First-principles data

According to DFT (PBEsol), orthorhombic Tl2OsCl3Br3 (Fmm2) ((001) in-plane biaxial strain of +1.2%) has a total magnetic moment per atom of 0.22 μ_B/atom.
At the AM05 level, tetragonal MnCoNi6 (P4/mmm) ((001) in-plane biaxial strain of -1.6%) shows a total magnetic moment per atom of 1.08 μ_B/atom.
According to DFT (PBE), monoclinic NiCdZn2O4 (Cm) has a total magnetic moment per atom of 0.25 μ_B/atom.
At the DFT (PBE) level, schafarzikite (FeSb2O4) shows a total magnetic moment per atom of 0.57 μ_B/atom.
At the PBE+U level, MgMnSe2 (P-4m2) (at 1 GPa) shows a total magnetic moment per atom of 0.00 μ_B/atom.
At the WC level, monoclinic MnGeS2 (C2/m) ((001) in-plane biaxial strain of -0.5%) shows a total magnetic moment per atom of 0.00 μ_B/atom.
According to DFT (LDA), monoclinic Pd3Ni5 (Pm) ((001) in-plane biaxial strain of +2.4%) has a total magnetic moment per atom of 0.53 μ_B/atom.
According to hybrid DFT (HSE06), orthorhombic CrTaSe4 (Cmmm) has a total magnetic moment per atom of 0.52 μ_B/atom.
According to DFT (PBE), Pt2NiCu (P-6m2) has a total magnetic moment per atom of 0.27 μ_B/atom.
According to DFT (PBEsol), CrSe (Fm-3m) (at 3 GPa) has a total magnetic moment per atom of 1.89 μ_B/atom.
At the PBE+U level, monoclinic Zn3BiFeO6 (Cm) shows a total magnetic moment per atom of 0.00 μ_B/atom.
At the DFT (r2SCAN) level, CsCl-type TmZn shows a total magnetic moment per atom of 0.79 μ_B/atom.
At the DFT (PBE) level, tetragonal InCrCN (P4/mmm) (lattice parameters set to InTiCN values) shows a total magnetic moment per atom of 0.60 μ_B/atom.
According to vdW-DF-cx, monoclinic Co5Pd3 (C2/m) (-4.5% strain along the [010] axis, no transverse cell relaxation) has a total magnetic moment per atom of 1.19 μ_B/atom.
At the DFT (PBEsol) level, tetragonal RuFe2Pd (P4/mmm) (under biaxial strain of +1.5% in the (100) plane, other dimensions fixed) (remark: not the ground state) shows a total magnetic moment per atom of 1.78 μ_B/atom.
According to DFT (r2SCAN), monoclinic CaNi2SiO6 (Cc) has a total magnetic moment per atom of 0.00 μ_B/atom.
At the DFT (PBE) level, Ni3Cd2Si3P6 (I-43m) shows a total magnetic moment per atom of 0.00 μ_B/atom.
At the DFT (LDA) level, orthorhombic Hf2RuTiO8 (C222) shows a total magnetic moment per atom of 0.16 μ_B/atom.
At the DFT (PBE) level, NiAs-type chromium antimonide (P63/mmc) (initial structure: Pnma) shows a total magnetic moment per atom of 1.40 μ_B/atom.
According to DFT (r2SCAN), monoclinic Rb3FeTi7O17 (Cm) has a total magnetic moment per atom of 0.18 μ_B/atom.
At the DFT (r2SCAN) level, tetragonal Cs2Rb3Fe3O6 (I-42d) shows a total magnetic moment per atom of 0.21 μ_B/atom.
According to DFT (PBEsol), rhombohedral HgMnS2 (R3m) (remark: not the ground state) has a total magnetic moment per atom of 1.25 μ_B/atom.
At the DFT (PBE) level, monoclinic Co2GeSi (P21/m) shows a total magnetic moment per atom of 0.13 μ_B/atom.
At the DFT (PBE) level, tetragonal NbVO4 (I41md) (-4.5% strain along the [001] axis, no transverse cell relaxation) shows a total magnetic moment per atom of 0.30 μ_B/atom.